1. film of LaPt₂(100) on molybdenum diphosphide (021): r2SCAN+rVV10 work of separation 2.47 J/m², shortest distance across 2.21 Å, contact potential -0.79 eV
2. film of Ti₅Te₄(110) on bismuth selenide (0001): r2SCAN+rVV10 (remark: this method failed a lab check: work of separation) work of separation 0.49 J/m²
3. film of hexagonal cadmium selenide (11-20) on SrZnF₄(112): r2SCAN+rVV10 work of separation 0.63 J/m², shortest distance across 2.28 Å, interface dipole -0.09 eV
4. film of BaPdS₂(110) on copper gallium diselenide (101): r2SCAN+rVV10 work of separation 0.57 J/m², shortest distance across 2.20 Å, interface dipole -1.30 eV